Relaxed structures from a DFT study of interstitial Cu at the P core of the 30° Shockley partial in GaP (F-43m)

They can include metastable forms and reference structures, such as a clean host or a free molecule. Learned potentials proposed many of the starting structures, and made any amorphous part.

The defect in the dipole's cell (CuGa288P288, charge -3), relaxed in r2SCAN:
577
Lattice="20.6184 -18.908 0.9328 19.5518 18.908 -0.8187 0 0 15.4207" pbc="T T T"
P 12.016 9.042 -0.342
Ga 27.633 9.854 -0.277
P 16.537 5.896 -0.176
Ga 25.447 6.685 -0.199
P 18.745 9.037 -0.157
P 25.421 9.04 -0.202
Ga 14.259 9.821 -0.224
Ga 20.973 9.824 -0.15
P 14.285 12.189 -0.198
Ga 16.592 3.534 -0.113
Ga 23.29 3.537 -0.095
P 23.23 5.894 -0.147
Ga 18.765 6.677 -0.145
P 20.979 12.181 -0.115
Ga 16.528 12.97 -0.126
Ga 23.206 12.977 -0.14
P 23.238 15.331 -0.066
Ga 14.575 0.385 0.043
P 16.586 15.33 -0.042
Ga 18.83 16.132 -0.015
P 12.406 -0.42 0.132
Ga 12.463 -2.782 0.245
Ga 25.827 -2.746 0.228
P 28.17 -6.67 0.391
Ga 10.313 -5.976 0.424
P 10.301 -3.654 0.444
P 30.425 -3.447 0.387
Ga 30.409 -5.836 0.481
P 8.079 -6.719 0.576
Ga 5.909 -2.762 0.729
Ga 32.693 -2.7 0.825
Ga 3.824 0.388 0.94
P 5.986 -0.417 1.011
P 39.61 -0.408 1.06
Ga 37.421 0.397 1.116
P 32.863 -0.353 1.225
P 4.076 2.755 1.178
Ga 6.363 3.495 1.299
Ga 33.167 3.605 1.44
P 6.396 5.88 1.355
P 33.205 5.952 1.473
Ga 8.648 6.646 1.509
P 10.98 2.673 1.649
P 30.954 2.889 1.606
Ga 28.764 6.738 1.606
P 28.751 9.078 1.626
Ga 10.894 9.856 1.56
Ga 13.196 3.508 1.737
P 13.162 5.883 1.66
P 26.564 5.906 1.72
Ga 15.395 6.671 1.737
P 15.387 9.038 1.716
Ga 24.308 9.824 1.736
P 9.09 -0.581 1.767
P 17.733 2.749 1.835
P 24.408 2.75 1.837
Ga 19.95 3.533 1.845
Ga 26.616 3.545 1.774
P 19.891 5.892 1.79
Ga 22.112 6.678 1.781
P 22.086 9.034 1.773
Ga 17.622 9.821 1.768
P 17.638 12.182 1.803
P 24.304 12.174 1.769
Ga 19.871 12.973 1.822
P 28.885 -0.39 1.879
Ga 24.535 0.391 1.935
P 19.916 15.331 1.902
Ga 22.149 16.137 1.884
P 15.683 -0.401 1.989
P 22.326 -0.402 1.971
Ga 11.176 0.311 2.025
Ga 17.875 0.391 1.966
P 18.009 -16.141 2.122
Ga 20.24 -15.348 2.097
P 20.237 -3.544 2.101
Ga 15.775 -2.76 2.107
Ga 22.458 -2.76 2.107
P 20.301 -12.984 2.168
Ga 15.87 -12.18 2.218
Ga 22.538 -12.203 2.187
P 15.873 -9.825 2.237
P 22.555 -9.836 2.208
Ga 18.094 -9.043 2.199
P 18.071 -6.685 2.178
P 24.781 -6.691 2.225
Ga 13.618 -5.912 2.233
Ga 20.293 -5.903 2.169
P 13.578 -3.56 2.177
P 26.973 -3.536 2.198
Ga 29.205 -2.709 2.238
Ga 30.937 0.631 2.238
Ga 11.429 -9.075 2.339
Ga 24.793 -9.057 2.262
P 11.419 -6.739 2.339
Ga 27.017 -5.899 2.292
P 29.282 -9.871 2.396
P 31.532 -6.667 2.443
Ga 9.185 -2.79 2.376
Ga 6.971 -5.936 2.528
P 6.982 -3.606 2.609
Ga 33.784 -5.912 2.651
P 33.835 -3.548 2.735
Ga 36.102 -2.778 2.827
P 2.692 -0.404 2.842
Ga 0.514 0.4 2.908
P 36.324 -0.418 3.027
Ga 7.336 0.307 2.978
Ga 34.137 0.362 3.125
P 7.51 2.693 3.236
P 34.248 2.752 3.324
Ga 32.101 6.734 3.418
Ga 9.783 3.435 3.509
Ga 29.889 3.703 3.545
P 9.78 5.837 3.468
P 29.862 6.025 3.536
P 12.017 9.045 3.513
Ga 12.011 6.66 3.562
Ga 14.257 9.827 3.632
Ga 27.639 9.842 3.575
P 14.366 2.739 3.697
P 27.73 2.761 3.694
Ga 16.587 3.53 3.742
P 16.534 5.892 3.679
P 23.233 5.893 3.707
Ga 18.763 6.674 3.71
Ga 25.45 6.689 3.654
P 18.744 9.034 3.698
P 25.422 9.041 3.652
Ga 20.972 9.823 3.704
P 14.278 12.196 3.659
P 20.98 12.18 3.738
Ga 16.522 12.972 3.733
Ga 23.207 12.977 3.711
Ga 27.802 0.378 3.823
P 21.077 2.746 3.783
Ga 23.289 3.534 3.759
P 16.573 15.333 3.823
P 23.239 15.33 3.785
Ga 18.816 16.132 3.844
P 19 -0.399 3.904
P 25.608 -0.403 3.9
Ga 14.53 0.379 3.89
Ga 21.204 0.387 3.887
P 21.333 -16.14 4.019
Ga 23.588 -15.355 4.041
P 16.9 -3.545 4.041
Ga 19.109 -2.757 4.017
P 12.353 -0.421 3.959
Ga 16.906 -15.349 4.066
P 16.966 -12.984 4.13
P 23.648 -12.986 4.116
Ga 19.192 -12.198 4.103
P 19.205 -9.834 4.125
Ga 21.434 -9.052 4.13
P 21.416 -6.69 4.106
Ga 16.951 -5.901 4.105
Ga 23.646 -5.909 4.136
P 23.59 -3.549 4.058
Ga 12.444 -2.773 4.1
Ga 25.818 -2.754 4.091
Ga 25.901 -12.222 4.201
P 25.921 -9.844 4.202
Ga 14.76 -9.042 4.173
P 14.739 -6.691 4.156
P 28.173 -6.671 4.245
P 30.438 -3.445 4.238
P 12.546 -9.833 4.254
Ga 28.164 -9.055 4.299
Ga 10.302 -5.951 4.271
Ga 30.412 -5.836 4.334
P 10.278 -3.627 4.272
P 8.081 -6.727 4.427
Ga 5.913 -2.762 4.569
Ga 32.729 -2.733 4.668
Ga 31.005 0.628 4.719
P 6.005 -0.411 4.777
Ga 3.839 0.39 4.768
P 39.56 -0.406 4.932
Ga 37.369 0.397 5
P 4.08 2.756 5.028
P 33.051 -0.412 5.073
Ga 6.369 3.495 5.144
P 6.397 5.881 5.205
Ga 33.187 3.61 5.272
P 33.213 5.956 5.324
P 30.989 2.873 5.423
Ga 8.648 6.646 5.363
Ga 10.893 9.856 5.415
P 10.978 2.682 5.498
P 13.161 5.884 5.516
Ga 28.759 6.747 5.489
P 28.748 9.085 5.494
Ga 13.194 3.51 5.59
Ga 26.609 3.55 5.61
P 19.89 5.89 5.644
P 26.56 5.91 5.577
Ga 15.394 6.671 5.591
Ga 22.112 6.676 5.634
P 15.387 9.037 5.569
P 22.085 9.032 5.627
Ga 17.622 9.818 5.622
Ga 24.307 9.823 5.59
P 24.302 12.172 5.623
P 9.053 -0.548 5.668
P 29.063 -0.339 5.725
P 17.731 2.748 5.689
P 24.402 2.75 5.693
Ga 19.949 3.531 5.7
P 17.639 12.179 5.655
Ga 19.872 12.971 5.674
Ga 22.148 16.137 5.73
P 15.672 -0.401 5.83
P 22.307 -0.405 5.837
Ga 17.869 0.389 5.815
Ga 24.505 0.391 5.813
P 19.917 15.328 5.751
Ga 11.153 0.32 5.858
P 17.996 -16.141 5.981
Ga 20.23 -15.347 5.956
P 20.298 -12.983 6.025
Ga 22.536 -12.2 6.044
P 18.07 -6.685 6.036
Ga 20.292 -5.904 6.026
P 13.576 -3.561 6.023
P 20.233 -3.545 5.959
P 26.996 -3.519 6.05
Ga 15.772 -2.759 5.959
Ga 22.453 -2.762 5.965
Ga 15.875 -12.177 6.072
P 15.874 -9.823 6.093
P 22.556 -9.833 6.063
Ga 24.796 -9.054 6.115
Ga 18.095 -9.043 6.056
P 24.788 -6.685 6.078
Ga 13.616 -5.912 6.087
Ga 27.027 -5.888 6.145
Ga 29.233 -2.677 6.086
Ga 11.426 -9.068 6.195
P 11.414 -6.731 6.186
Ga 9.164 -2.775 6.196
P 29.282 -9.871 6.252
P 31.53 -6.667 6.3
Ga 6.968 -5.936 6.373
Ga 33.78 -5.91 6.517
P 6.973 -3.608 6.456
P 33.823 -3.545 6.613
Ga 36.086 -2.766 6.694
P 2.691 -0.405 6.664
Ga 0.522 0.402 6.742
Ga 7.217 0.322 6.764
P 36.257 -0.402 6.926
Ga 34.053 0.422 7.047
P 7.491 2.693 7.084
P 34.235 2.787 7.19
P 9.775 5.832 7.324
Ga 32.098 6.722 7.272
Ga 9.768 3.426 7.353
Ga 29.895 3.596 7.381
P 29.878 5.952 7.382
Ga 12.007 6.657 7.416
P 12.017 9.043 7.368
Ga 27.631 9.857 7.432
P 27.711 2.776 7.54
P 16.534 5.893 7.533
Ga 25.446 6.686 7.511
P 25.42 9.04 7.507
Ga 14.259 9.822 7.486
P 14.285 12.189 7.512
Ga 27.878 0.423 7.617
P 14.364 2.741 7.551
P 21.076 2.745 7.64
Ga 16.585 3.531 7.597
Ga 23.289 3.536 7.616
P 23.229 5.894 7.563
Ga 18.763 6.674 7.565
P 18.743 9.034 7.553
Ga 20.971 9.822 7.559
P 20.977 12.179 7.593
Ga 16.528 12.97 7.585
Ga 23.202 12.976 7.563
P 23.232 15.326 7.636
P 25.665 -0.392 7.727
Ga 14.537 0.382 7.738
Ga 21.189 0.386 7.749
P 16.586 15.33 7.669
Ga 18.829 16.132 7.696
P 12.361 -0.426 7.783
P 18.985 -0.4 7.761
P 21.338 -16.139 7.869
Ga 23.595 -15.355 7.894
Ga 16.906 -15.344 7.928
P 16.893 -3.545 7.896
P 23.598 -3.544 7.91
Ga 12.451 -2.777 7.946
Ga 19.103 -2.758 7.873
Ga 25.827 -2.746 7.938
P 16.966 -12.98 7.988
P 23.65 -12.986 7.969
Ga 19.193 -12.196 7.961
P 19.207 -9.833 7.981
Ga 21.437 -9.051 7.986
Ga 14.756 -9.046 8.029
P 14.733 -6.692 8.012
P 21.42 -6.688 7.961
Ga 16.947 -5.902 7.961
Ga 23.651 -5.906 7.989
Ga 25.904 -12.223 8.055
P 12.54 -9.838 8.109
P 25.921 -9.845 8.055
P 28.17 -6.671 8.101
Ga 10.298 -5.957 8.12
P 10.279 -3.631 8.088
P 30.425 -3.448 8.098
Ga 28.163 -9.055 8.154
Ga 30.408 -5.836 8.191
P 8.073 -6.716 8.281
Ga 5.895 -2.745 8.403
Ga 32.694 -2.701 8.536
P 5.974 -0.411 8.596
Ga 3.828 0.387 8.589
P 39.609 -0.408 8.783
Ga 37.421 0.397 8.836
P 32.865 -0.354 8.939
P 4.084 2.751 8.879
Ga 6.383 3.477 9.016
P 6.396 5.877 9.058
Ga 33.168 3.604 9.151
P 33.206 5.952 9.184
Ga 8.643 6.648 9.217
P 30.954 2.889 9.317
Ga 28.763 6.74 9.316
P 28.748 9.082 9.335
Ga 10.894 9.857 9.269
P 10.97 2.679 9.351
Ga 13.189 3.51 9.442
P 13.16 5.884 9.37
P 26.564 5.907 9.431
Ga 15.394 6.671 9.446
P 15.387 9.038 9.426
Ga 24.306 9.823 9.444
P 17.728 2.748 9.544
P 24.409 2.75 9.547
Ga 26.617 3.546 9.484
P 19.889 5.89 9.5
Ga 22.111 6.677 9.491
P 22.084 9.033 9.482
Ga 17.622 9.821 9.478
P 17.64 12.183 9.513
P 24.3 12.173 9.476
Ga 19.874 12.974 9.53
P 9.053 -0.555 9.584
P 28.886 -0.39 9.59
Ga 24.535 0.391 9.645
Ga 19.947 3.531 9.555
P 19.922 15.333 9.612
Ga 22.158 16.14 9.586
P 15.659 -0.4 9.69
P 22.327 -0.402 9.681
Ga 11.202 0.317 9.681
Ga 17.859 0.389 9.674
P 18.009 -16.142 9.834
Ga 20.24 -15.349 9.808
P 20.237 -3.544 9.811
Ga 15.767 -2.758 9.816
Ga 22.458 -2.76 9.817
P 20.302 -12.984 9.88
Ga 15.87 -12.18 9.929
Ga 22.54 -12.203 9.898
P 15.873 -9.825 9.948
P 22.556 -9.837 9.918
Ga 18.094 -9.044 9.911
P 18.072 -6.686 9.889
P 24.782 -6.692 9.934
Ga 13.612 -5.91 9.943
Ga 20.294 -5.903 9.879
P 13.566 -3.556 9.882
P 26.974 -3.536 9.908
Ga 29.205 -2.709 9.948
Ga 30.938 0.631 9.95
Ga 11.424 -9.062 10.048
Ga 24.794 -9.059 9.969
P 11.406 -6.719 10.044
Ga 27.017 -5.899 10.002
Ga 9.184 -2.852 10.02
P 29.283 -9.868 10.106
P 31.534 -6.666 10.153
Ga 6.963 -5.932 10.23
P 6.964 -3.599 10.298
Ga 33.786 -5.911 10.362
P 33.837 -3.548 10.446
Cu 6.896 0.512 10.422
Ga 36.104 -2.778 10.539
P 2.737 -0.401 10.537
Ga 0.546 0.397 10.618
P 36.327 -0.419 10.746
Ga 34.14 0.362 10.84
P 7.5 2.681 10.957
P 34.25 2.752 11.035
Ga 32.1 6.737 11.126
Ga 9.745 3.447 11.195
P 9.784 5.846 11.177
P 29.862 6.026 11.246
P 12.02 9.05 11.223
Ga 29.889 3.704 11.255
Ga 12.013 6.666 11.271
Ga 14.26 9.83 11.342
Ga 27.637 9.845 11.285
P 14.362 2.741 11.406
P 27.73 2.762 11.404
P 16.533 5.892 11.389
P 23.233 5.893 11.417
Ga 18.763 6.674 11.42
Ga 25.45 6.689 11.364
P 18.744 9.035 11.408
P 25.421 9.042 11.362
Ga 20.973 9.823 11.414
P 14.282 12.199 11.37
P 20.981 12.181 11.448
Ga 16.526 12.974 11.444
Ga 23.208 12.974 11.42
Ga 27.802 0.378 11.533
P 21.076 2.746 11.493
Ga 16.586 3.53 11.452
Ga 23.289 3.534 11.469
P 16.58 15.335 11.534
P 23.239 15.329 11.494
P 18.995 -0.399 11.609
P 25.609 -0.403 11.61
Ga 14.529 0.383 11.603
Ga 21.202 0.387 11.595
Ga 18.825 16.134 11.555
P 21.342 -16.141 11.727
Ga 23.598 -15.358 11.738
P 16.897 -3.544 11.748
Ga 19.107 -2.757 11.725
P 12.336 -0.422 11.66
Ga 16.908 -15.35 11.778
P 16.968 -12.985 11.841
P 23.653 -12.988 11.825
Ga 19.194 -12.199 11.814
P 19.206 -9.835 11.836
Ga 21.436 -9.053 11.841
P 21.417 -6.691 11.816
Ga 16.95 -5.901 11.814
Ga 23.648 -5.911 11.846
P 23.591 -3.55 11.768
Ga 12.449 -2.779 11.814
Ga 25.819 -2.755 11.801
Ga 8.584 -0.289 11.779
Ga 25.905 -12.218 11.902
P 25.922 -9.841 11.911
Ga 14.76 -9.041 11.883
P 14.736 -6.689 11.864
P 30.439 -3.445 11.948
P 12.544 -9.829 11.96
Ga 28.165 -9.054 12.009
P 28.173 -6.669 11.955
Ga 10.294 -5.953 11.989
Ga 30.413 -5.835 12.044
P 10.265 -3.614 11.974
P 8.072 -6.721 12.135
Ga 5.908 -2.765 12.279
Ga 32.729 -2.733 12.379
P 6.08 -0.407 12.441
Ga 31.004 0.628 12.43
Ga 3.884 0.407 12.461
P 39.588 -0.405 12.645
Ga 37.389 0.396 12.713
P 4.099 2.767 12.732
P 33.049 -0.412 12.784
Ga 6.383 3.531 12.824
P 6.397 5.904 12.918
Ga 33.187 3.611 12.981
P 33.213 5.956 13.031
P 30.989 2.873 13.133
Ga 8.651 6.652 13.072
Ga 10.895 9.859 13.125
P 10.976 2.7 13.207
P 13.163 5.89 13.226
Ga 28.759 6.747 13.198
P 28.747 9.086 13.203
Ga 13.205 3.519 13.303
Ga 26.608 3.55 13.32
P 26.56 5.91 13.287
Ga 15.397 6.674 13.302
Ga 22.113 6.677 13.345
P 15.389 9.039 13.28
P 22.085 9.033 13.338
Ga 17.625 9.821 13.333
Ga 24.308 9.822 13.302
P 24.3 12.173 13.336
P 29.062 -0.339 13.436
P 17.732 2.749 13.399
P 24.402 2.75 13.402
Ga 19.95 3.532 13.41
P 19.891 5.891 13.354
P 17.643 12.182 13.366
Ga 19.877 12.974 13.386
Ga 22.162 16.141 13.445
P 15.675 -0.401 13.539
P 22.306 -0.405 13.544
Ga 17.873 0.39 13.522
Ga 24.505 0.391 13.522
P 19.927 15.333 13.464
Ga 11.303 0.381 13.626
P 18.003 -16.142 13.692
Ga 20.238 -15.35 13.664
P 20.301 -12.985 13.735
P 18.071 -6.685 13.744
Ga 20.292 -5.904 13.735
P 13.577 -3.562 13.735
P 20.234 -3.545 13.667
Ga 15.775 -2.759 13.668
Ga 22.453 -2.762 13.674
Ga 15.875 -12.177 13.781
Ga 22.54 -12.203 13.752
P 15.875 -9.823 13.802
P 22.558 -9.835 13.773
Ga 24.797 -9.055 13.825
Ga 18.095 -9.043 13.765
P 24.789 -6.686 13.79
Ga 13.617 -5.915 13.797
P 26.996 -3.518 13.76
Ga 29.233 -2.677 13.796
Ga 11.427 -9.07 13.903
P 11.415 -6.732 13.896
Ga 27.027 -5.888 13.855
P 9.166 -0.547 13.943
P 29.285 -9.866 13.963
P 31.531 -6.664 14.011
Ga 9.188 -2.908 13.967
Ga 6.967 -5.947 14.092
Ga 33.782 -5.909 14.227
P 6.963 -3.609 14.175
P 33.825 -3.544 14.323
Ga 36.088 -2.765 14.403
P 2.753 -0.399 14.384
Ga 0.561 0.398 14.455
Ga 7.062 0.365 14.533
P 36.259 -0.401 14.63
Ga 34.054 0.423 14.754
P 7.477 2.714 14.791
P 34.236 2.788 14.899
P 9.773 5.827 15.034
Ga 32.098 6.719 14.98
Ga 9.776 3.421 15.085
Ga 29.894 3.596 15.09
P 29.878 5.951 15.092
Ga 12.007 6.656 15.13
P 27.71 2.775 15.25
Ga 27.876 0.423 15.327
P 14.372 2.743 15.264
P 21.077 2.746 15.35
P 25.664 -0.392 15.437
P 18.988 -0.4 15.469
Ga 21.192 0.387 15.457
P 21.346 -16.141 15.58
Ga 23.6 -15.357 15.598
Ga 16.907 -15.344 15.637
P 16.896 -3.546 15.605
P 23.598 -3.544 15.62
Ga 19.106 -2.758 15.582
P 16.966 -12.98 15.697
P 23.653 -12.988 15.681
Ga 19.193 -12.197 15.669
P 19.207 -9.833 15.69
Ga 21.437 -9.051 15.696
Ga 14.757 -9.047 15.738
P 14.735 -6.694 15.721
P 21.419 -6.688 15.67
Ga 16.948 -5.903 15.669
Ga 23.651 -5.906 15.699
Ga 25.903 -12.217 15.768
P 12.542 -9.843 15.816
P 25.921 -9.841 15.77
Ga 28.164 -9.054 15.865
